With DFT-PBEsol, we obtain for NiAs-type nickel(II) telluride [P63/mmc, no. 194] (remark: without LO-TO splitting) a highest zone-center phonon of 214 cm⁻¹.